r²SCAN+rVV10 predicts that C₂H₅NO₂ (P1) (4 GPa) has an enthalpy relative to the P31 structure of 0.860 meV/atom.